First-principles data

Compound & Space group & Case & Functional & Result \\
\hline
ZnAlSbTe & R3m & temperature: 600, carriers: electrons, doping: 19 & r2SCAN's bands with HSE06's correction to the gap (with spin-orbit coupling) & calculated band gap with spin-orbit coupling 1.83 eV \\
Pb₄HfTi₃O₁₂ & I4mm & - & HSE06 & calculated band gap with spin-orbit coupling 3.25 eV; density 8.19 g/cm³; energy above competing phases 23 meV/atom \\